[r2SCAN+rVV10] amorphous SiO2 with 4.1 OH per nm², pentakis(dimethylamido)tantalum adsorbed on a full inhibitor layer of bis(dimethylamino)dimethylsilane (bound by SiMe2(NMe2)2 + H* → SiC4H12N* + C2H7N; 2.1 per nm²), less one molecule per cell,, 1.45 nm² cell (remark: one patch of a glass that a learned potential made; the reference layer relaxed to a lower form; the slab has a lower form): nearest-neighbor distance from the molecule's H to surface Si = 2.74 Å, Δz of the precursor's Ta from the undisturbed layer's top heavy atom, positive above it = 1.0 Å, Bader charge of the adsorbate = 0.02 e